Compound	Space group	Case	Functional	Remark	Result
CSi3	Pmmn	-	GGA-PBEsol	-	average DOS within approximately ±0.4 eV of the Fermi level 0.146 states/eV per atom
KYTe2	R-3m	iodine at the tellurium position, on 1 of 14 sublattice sites	LDA	doubtful: it includes the strain energy of another functional's geometry	substitution energy E_sub -0.11 eV
Ca8PtIn2	P-1	silver at the indium position, on 1 of 6 sublattice sites	r²SCAN	-	lattice parameter a 5.405 Å; length of lattice vector b 7.208 Å; unit-cell parameter c 9.754 Å; mean distance between the dopant and its 9 nearest neighbours 3.350 Å; change in cell volume per atom -0.265 %
Ta3W2Mo	P4/mmm	(110)-oriented surface, d_slab = 9.1 Å	EAM (force field)	-	γ_surf 2.19 J m⁻²
HfMoO4	I4_1/amd	neutral molybdenum-on-hafnium antisite, 24 atoms per supercell	GGA-PBEsol	-	net μ_spin per cell 10 μ_B; maximum spin magnetic moment on a single atom 1.402 μ_B
Mg2MnCl6	-	neutral manganese-on-magnesium antisite in a sheet, 27 atoms per supercell	r²SCAN	-	net μ_spin per cell 20 μ_B; maximum spin magnetic moment on a single atom 4.571 μ_B
Nb2MoVS8	Pmm2	neutral vacancy on the niobium sublattice (site 2 of 2), 24 atoms per supercell	r2SCAN+D3(BJ)	-	average outward displacement of the defect's nearest neighbors -0.084 Å; displacement d_max of the most displaced host atom 0.525 Å
InAlBP3	Cm	-	r²SCAN	-	bulk modulus 96 GPa
Co6ZrSi4	P-6m2	neutral vacancy on the silicon sublattice (6-fold site), 33-atom simulation cell, with respect to the elemental phases	GGA-PBEsol	-	defect formation enthalpy ΔH_f 3.93 eV
Na2H2Cl3F	Pm	-	LDA	doubtful	directional harmonic mean hole mass ⟨1/m_h*⟩⁻¹ 2.540 m_0
La8PdSn2	C2/m	-	GGA-PBEsol	without LO-TO splitting	highest phonon wavenumber at q = 0 (without LO–TO splitting) 136 cm-1
Au5Ag4	I4/mmm	(100)-oriented surface, d_slab = 17.3 Å	r²SCAN	-	work function Φ 4.70 eV